DFT results

compound; space group; functional; magnetization M [μ_B/atom]
triclinic LiNb2O5; P1; HSE; 0.0
rhombohedral Gd4AsSe3; R-3m; r²SCAN; 0.0